{"formula": "MnFe2Ni", "sg": "C2/m", "case": "(001)-plane biaxial strain: +2%", "xc": "MEAM (force field)", "volume per atom [Å³ per atom]": 12.0}